Task: estimate the HSE06 hybrid DFT result for the (100) surface plane of orthorhombic LaTiO3 (11.2 Å film).
Answer: electronic DOS in a window of about ±0.2 eV centered on the Fermi energy 0.283 states/eV per atom

Q: What does BEEF-vdW give for a (100) film of CaZnAl (about 9 Å thick (on the ordered crystal's own axes))?
A: The electronic DOS in a window of about ±0.2 eV centered on the Fermi energy is 0.642 states/eV per atom.

Q: What does r2SCAN meta-GGA give for a (100) film of HfRhSi (about 13 Å thick)?
A: The electronic DOS in a window of about ±0.2 eV centered on the Fermi energy is 0.545 states/eV per atom.

Q: What does DFT (PBEsol) give for the (110) surface plane of BaAu2 (space group I41/amd) (6.3 Å film)?
A: The electronic DOS in a window of about ±0.2 eV centered on the Fermi energy is 0.181 states/eV per atom.

Task: estimate the TASK result for the (110) surface plane of Au8Sn (space group I4/mmm) (12.5 Å film).
Answer: electronic DOS in a window of about ±0.2 eV centered on the Fermi energy 0.303 states/eV per atom

Task: estimate the BLYP result for a (100) film of Fe2Pd3Ni (about 12 Å thick ({112} on the underlying tetragonal axes), with Mn for the outermost Fe).
Answer: electronic DOS in a window of about ±0.2 eV centered on the Fermi energy 0.787 states/eV per atom, spin polarization ratio near the Fermi energy -59.05 % and maximum site-projected spin moment 4.029 μB

Q: What does r2SCAN meta-GGA give for the (001) surface plane of HfZr5In6 (space group Immm) (19.8 Å film)?
A: The electronic DOS in a window of about ±0.2 eV centered on the Fermi energy is 0.680 states/eV per atom.

Task: estimate the r2SCAN+rVV10 result for the (100) surface of Zr2Co2Sn (space group Cmmm) (7.8 Å film).
Answer: electronic DOS in a window of about ±0.2 eV centered on the Fermi energy 0.714 states/eV per atom